First-principles data

Q: What does RPBE on r2SCAN geometries give for the recoil ejection of H from the surface of slab of Si0.5Ge0.5(100)-(2×1) with each dimer atom capped by a single H and HCl subsequently added at an areal density of 2.4 nm⁻² (hydrogen at a depth of 1.84 Å from the slab's highest atom, attached through 1 H–Ge bond, recoiling perpendicularly outward, 0 K, 1.22 nm² cell) (remark: not checked against measurements)?
A: The unrelaxed removal energy of neutral H (all atoms fixed) is 2.95 eV.

Task: estimate the r2SCAN+rVV10 on r2SCAN geometries result for the recoil ejection of SiH3 from the surface of initially bare Si(111), with adatoms and rest atoms (2×2), then modified (added H: 15.6 per nm²) (SiH3 with 1 Si-Si bond to the surface given a translational kick straight out along the normal, its Si starting 0.73 Å under the highest atom, in a 1.54 nm² cell at 0 K) (remark: the same calculation in r2SCAN missed its lab check on differences between elements' cohesive energies).
Answer: neutral SiH3 removal energy at frozen geometry 3.14 eV

Q: What does r2SCAN+rVV10 on r2SCAN geometries give for the recoil ejection of Hf from the surface of m-HfO2(-111) surface, modified from bare by replacing O with 2 Cl (3.1 nm⁻²) (kick along the outward normal to Hf, 5 Hf-O and 1 Hf-Cl bonds to the surface, 2.63 Å below the highest atom, 1.31 nm² cell at 0 K) (remark: not checked against measurements)?
A: The unrelaxed removal energy of neutral Hf (all atoms fixed) is 24.07 eV.

Q: What does HSE06 on r2SCAN geometries give for the recoil ejection of GeBr from the surface of clean Ge(100)-p(2×2) buckled-dimer surface after addition of 1.6 Br atoms per nm² (whole GeBr group kicked along the outward surface normal, 3 Ge–Ge bonds to the surface, group's Ge atom 2.18 Å below the topmost atom, 1.28 nm² cell, 0 K) (remark: the same calculation in r2SCAN missed its lab check on differences between elements' cohesive energies)?
A: The neutral GeBr removal energy at frozen geometry is 4.77 eV.

Q: What does DFT-r2SCAN give for the recoil ejection of ZnCl2 from the surface of rearranged form of amorphous InGaZnO4 with OH, then modified (added HCl: 6.9 per nm²) (kick along the outward normal to the group ZnCl2 as a whole, which has 2 Zn-Cl bonds to the surface and whose Zn lies 2.13 Å below the highest atom, 1.16 nm² cell at 0 K) (remark: not checked against measurements; a learned potential made the glass)?
A: The neutral ZnCl2 removal energy at frozen geometry is 3.17 eV.

Task: estimate the DFT-r2SCAN result for the recoil ejection of NH from the surface of AlN(10-10) with one NH2 on each top Al and one H on each top N (center-of-mass impulse on NH along the outward normal, with its N atom 2.61 Å below the highest atom and 3 N-Al bonds to the substrate, cell area 0.93 nm², T = 0 K) (remark: not checked against measurements).
Answer: neutral NH removal energy at frozen geometry 7.90 eV